{"formula": "Ca+Sn co-substituted rocksalt GaN (cation-site fractions: 8.33% Ca, 8.33% Sn)", "case": "zero stress, one Ga₄₀Ca₄Sn₄N₄₈ special quasirandom structure (SQS)", "xc": "r2SCAN+rVV10", "ECN of Ga": 5.6, "average bond length of Ga [Å]": 2.110, "ECN of Sn": 5.9, "average bond length of Sn [Å]": 2.170, "ECN of Ca": 5.9, "average bond length of Ca [Å]": 2.329}